Computed values

Crystal, Symmetry, System, Method, Remark, Result
AlCp adsorbed on Al/Sc-terminated Al3Sc(111), -, -, rev-vdW-DF2, -, shortest bond from adsorbate Al to surface Al 2.67 Å; longest Al-C bond length within the adsorbate 2.32 Å; longest C-C bond length within the adsorbate 1.43 Å
the reaction IrO2* → IrO* + O* on Ir(211), -, -, optB88-vdW//rev-vdW-DF2, this method puts whole depositions too far uphill, reaction energy (each species adsorbed separately) -0.90 eV
gas-phase reaction HfCp2Cl2 → HfCpCl2 + Cp, -, -, r²SCAN-D4//PBE0-D3(BJ), not checked against measurements, bond dissociation enthalpy at 298 K 358.8 kJ/mol
LuAgSi, P-62m, r2SCAN structure, LAK, -, "product ρλ of resistivity and mean free path (constant mean free path, along a) 118 ×10⁻¹⁶ Ω m²; product ρλ of resistivity and mean free path (constant mean free path, along c) 53.8 ×10⁻¹⁶ Ω m²; product ρλ of resistivity and mean free path (constant mean free path, from the conductivity's mean over directions) 84.3 ×10⁻¹⁶ Ω m²"
"bare, unpassivated (100) TiN", -, "C atom (bonded to 2 C and O, and to Ti of the surface) of intact adsorbed hexafluoroacetylacetone (enol), at a coverage of 0.86/nm²", RPBE ΔSCF on r²SCAN+rVV10 geometries, "its lab check passed, but had no case like this; at best metastable, as a reacted form is lower", "core-level C 1s binding energy (from the Fermi level, calibrated to one measured line) 285.87 eV"
amorphous ZrO2 on amorphous SiO2, -, O atom (bonded to 2 Si at 1.57 Å with an angle of 173°; 6.1 Å into the amorphous SiO2 from the interface) in a stack, r²SCAN ΔSCF on HSE06 geometries, atoms' shifts narrowly missed their lab check; one small model of the interface; includes this model's interface dipole, core-level O 1s binding-energy shift (relative to the mean line inside the amorphous ZrO2) 1.85 eV
(111) interface with fcc Ag below and fcc Rh above, -, "stacking from bottom to top, 13:16 coincidence cell, strain ≤ 1.4%, close-packed rows rotated by 14° from one crystal to the next", PBEsol + Landauer transport, the same calculation in r2SCAN missed its lab check; an idealized interface, specific resistance 0.575 fΩ m²; mean electron reflection probability (incident from the lower Ag) 16.1 %; mean electron reflection probability (incident from the upper Rh) 67.4 %; Landauer conductance per area 0.7252 ×10¹⁵ S/m²
"Si0.5Ge0.5(100)-(2×1), with one H on each dimer atom", -, "reaction Ge-H* + SiHCl3 → Ge-SiHCl2* + HCl, 1.22 nm² cell, gas at 10 Pa", transition-state theory on HSE06-D3(BJ)//r²SCAN+rVV10, r2SCAN+rVV10 missed its lab check on sticking probabilities; an upper limit; one random arrangement of the alloy; other bonds change too; with estimated vibrations, "log10 of the net rate per site in s⁻¹, ignoring competing reactions (150 °C) -15.0; log10 of the net rate per site in s⁻¹, ignoring competing reactions (250 °C) -12.0; log10 of the net rate per site in s⁻¹, ignoring competing reactions (350 °C) -10.0; log10 of the net rate per site in s⁻¹, ignoring competing reactions (450 °C) -8.5"